{"compound": "Ti2NbCo4Ge4", "space_group": "Immm", "system": "-0.75% biaxial strain in the (010) plane", "method": "PET-OMAD-S (machine-learned potential)", "volume [Å³/atom]": 13.2}
{"compound": "Na2AgCl", "space_group": "Cmcm", "method": "SevenNet-0 (machine-learned potential)", "volume [Å³/atom]": 26.2}
{"compound": "Rb2CdGeTe4", "space_group": "I-42m", "method": "PET-OMAD-S (machine-learned potential)", "volume [Å³/atom]": 34.2}
{"compound": "Ti3Rh2Cu2Al", "space_group": "Pmm2", "system": "+1.6% equibiaxial strain in (001)", "method": "PBEsol", "volume [Å³/atom]": 14.4}
{"compound": "MnCo4Te6", "space_group": "R-3", "system": "-1% biaxial strain in the (0001) plane", "method": "HSE06", "remark": "not the ground state; doubtful", "volume [Å³/atom]": 21.0}
{"compound": "AsBi3Se2Te4", "space_group": "Imm2", "method": "GFN1-xTB (tight binding)", "volume [Å³/atom]": 26.1}
{"compound": "GaBiSe4", "space_group": "Cmmm", "method": "WC", "volume [Å³/atom]": 27.6}
{"compound": "BaPdZn3", "space_group": "Pm-3m", "system": "under 2 GPa", "method": "MACE-MPA-0 (machine-learned potential)", "volume [Å³/atom]": 23.7}
{"compound": "ordered CaAl1.5Ga2.5", "space_group": "Amm2", "system": "+3% equibiaxial strain in (010)", "method": "optPBE-vdW", "volume [Å³/atom]": 22.0}
{"compound": "Ru2FeAl", "space_group": "Fm-3m", "system": "-0.8% biaxial strain in the (110) plane", "method": "PBEsol", "remark": "not the ground state", "volume [Å³/atom]": 12.7}
{"compound": "HfPdCu", "space_group": "I4mm", "system": "-1% equibiaxial strain in (110)", "method": "SevenNet-l3i5 (machine-learned potential)", "volume [Å³/atom]": 15.8}
{"compound": "Mn2Ru4SiGe", "space_group": "P4/mmm", "method": "HSE06", "volume [Å³/atom]": 13.0}